formula  space group  functional  result
Sr2H3Br  P-3m1  r2SCAN  average volume of strontium atoms by Bader partitioning 18.6 Å^3; average volume of hydrogen atoms by Bader partitioning 11.5 Å^3; average volume of bromine atoms by Bader partitioning 37.0 Å^3
Ta7Mn6  R-3m  r2SCAN  average volume of tantalum atoms by Bader partitioning 16.9 Å^3; average volume of manganese atoms by Bader partitioning 13.5 Å^3
TaAl2  Cmcm  r2SCAN  average volume of tantalum atoms by Bader partitioning 21.8 Å^3; average volume of aluminum atoms by Bader partitioning 13.3 Å^3
monoclinic BPN3H9  P21/c  r2SCAN+rVV10  average volume of boron atoms by Bader partitioning 3.9 Å^3; average volume of phosphorus atoms by Bader partitioning 8.7 Å^3; average volume of nitrogen atoms by Bader partitioning 18.0 Å^3; average volume of hydrogen atoms by Bader partitioning 6.2 Å^3